Simulation summary

Task: estimate the ωB97M-V//r²SCAN+rVV10 result for the reaction Hf(acac)2* + F* + Hacac(g) → Hf(acac)3* + HF(g) at a top Hf atom (originally bonded to 6 F; already out on the surface, 6.3 Å from its lattice site) on fluorinated monoclinic HfO₂(1̄11) surface at a F coverage of 18.3 nm⁻² (on a reconstructed surface, cell area 1.31 nm²) (remark: not checked against measurements; crowded by its periodic images; the surface has many rebuilt forms, and lower ones may exist; the surface is metastable, as it has a lower form).
Answer: reaction energy of ligand uptake -0.27 eV